DFT results

With HSE06+D3, we obtain for SnBr2 (P-3m1) a total magnetic moment per atom of 0.00 μB/atom. Calculations on Rb2ZrSF4 (Immm) with r2SCAN+rVV10 yield a total magnetic moment per atom of 0.00 μB/atom. With r²SCAN, we obtain for LiReGa2 (Fm-3m, #225) a total magnetic moment per atom of 0.00 μB/atom. With r2SCAN+rVV10, we obtain for AgBi2S3Br (P21/m, #11) a static dielectric constant ε0 of 43.3. With the Bethe-Salpeter equation (on r2SCAN's bands), we obtain for K2(NH3)H2 (Cm, #8) a first bright exciton's total oscillator strength of 1.99 per nm³, a singlet–triplet energy gap ΔEST of 647.9 meV, a lowest bright exciton oscillator strength for optimally polarised light of 6.0 per nm³, a BSE binding energy of the lowest singlet exciton of 1.409 eV, a splitting between the lowest singlet and the lowest bright exciton of 0.000 meV and an E(first non-dark singlet) − E(S1) of 0.000 meV. With r2SCAN+D4, we obtain for Ag2HgSI2 (Cmc21, #36) a computed Eg of 1.74 eV. With r²SCAN, we obtain for SrPbGeSe4 (Ama2, #40) a V/N of 29.3 Å^3/atom. With r2SCAN, static, by perturbation theory, we obtain for AgZnVO4 (I-4, #82) a powder-averaged static SHG coefficient of 6.81 pm/V and a maximum co-polarised NLO coefficient d in the static limit of 9.30 pm/V. With r²SCAN, we obtain for TiBeP2 (P3m1, #156) a V/N of 15.4 Å^3/atom. With r²SCAN, we obtain for RbCeNi2As2 (P-3m1, #164) a formation energy from the elements of -0.75 eV atom⁻¹. With HSE06, we obtain for Tl2FeIF4 (P21/c, #14) a computed direct gap Eg^dir of 1.59 eV. With r²SCAN, we obtain for AgTiO(BO3) (P-6, #174) a density of 4.64 g/cc and a cohesive energy of 5.89 eV atom⁻¹.